Simulation summary

With HSE06 hybrid DFT, we obtain for Sn4LaCa (F-43m) (remark: doubtful) a density of states within about 0.2 eV of the Fermi level of 0.749 states/eV per atom.
With GGA-PBEsol, we obtain for Sn4InPd2Au (P-3m1) (same cell size and shape as AuCu2InSn4) a density of states within about 0.2 eV of the Fermi level of 0.374 states/eV per atom.
With vdW-DF-cx, we obtain for Nb2AuC (P63/mmc) a density of states within about 0.2 eV of the Fermi level of 0.534 states/eV per atom.
With GGA-PBEsol, we obtain for HgGeBi2 (I-42d) (-1.6% uniaxial strain along [110]) a density of states within about 0.2 eV of the Fermi level of 0.188 states/eV per atom, an energy relative to the unstrained cell of 1.212 meV/atom and a uniaxial stress, positive in tension of -0.622 GPa.
With r2SCAN meta-GGA, we obtain for Rh2CoAs (I4/mmm) (on the lattice of Rh2CoSb) a density of states within about 0.2 eV of the Fermi level of 0.466 states/eV per atom, a mean Fermi velocity of 4.533 10⁵ m/s, a spin polarisation near the Fermi level of 6.62 %, a largest spin moment on one atom of 2.101 μB and an orbital moment of the most magnetic element of 0.078 μB.
With r2SCAN meta-GGA, we obtain for HfTi5C4 (P3m1) (at 12 GPa) a density of states within about 0.2 eV of the Fermi level of 0.291 states/eV per atom.
Calculations on CoRuMo (Amm2) ((001) in-plane biaxial strain of -1%) with MGGAC yield a density of states within about 0.2 eV of the Fermi level of 0.864 states/eV per atom.
With r2SCAN meta-GGA, we obtain for CuRh2Hf (P4/mmm) a density of states within about 0.2 eV of the Fermi level of 0.831 states/eV per atom, a mean Fermi velocity of 3.069 10⁵ m/s, a shear modulus (Hill average) of 90.24 GPa, a Young's modulus (Hill average) of 236.9 GPa, an elastic constant C11 of 298.5 GPa and an elastic constant C12 of 145.7 GPa.